Computed values

| Crystal | Space group | Method | Remark | Result |
|---|---|---|---|---|
| Ag2HgSnS2Se2 | C2 | r2SCAN+D3(BJ) | doubtful: it includes the strain energy of another functional's geometry | energy relative to the Fmm2 order 0.064 meV/atom |
| CdHgZn3Se5 | Imm2 | PBEsol | - | hole mass (harmonic mean over directions) 0.119 m_e |
| CrAsSiO | Pmma | r2SCAN | - | net moment 0.79 μB/atom |
| MgHgPb2P4 | I-4 | PBEsol | - | lowest optical phonon at the zone centre (negative if imaginary) 41.99 cm⁻¹ |